When Al<sub>4</sub>GaIrSc (#123) is calculated with DFT-r2SCAN, the mean Bader charge (Sc) is 1.36 e, the mean Bader charge (Ir) is -5.32 e, the mean Bader charge (Ga) is -1.38 e and the mean Bader charge (Al) is 1.34 e.

When In<sub>3</sub>TiZr<sub>4</sub> (#139) is calculated with DFT-r2SCAN, the mean Bader charge (Zr) is 0.69 e, the mean Bader charge (Ti) is 0.46 e and the mean Bader charge (In) is -1.08 e.

We ran DFT-r2SCAN on MgRuSnZr (#216) and found that its mean Bader charge (Mg) is 1.56 e, its mean Bader charge (Zr) is 1.13 e, its mean Bader charge (Ru) is -1.84 e and its mean Bader charge (Sn) is -0.84 e.

When Te<sub>4</sub>Tl<sub>5</sub>U (#12) is calculated with r²SCAN+rVV10, the mean Bader charge (Tl) is 0.37 e, the mean Bader charge (U) is 1.72 e and the mean Bader charge (Te) is -0.90 e.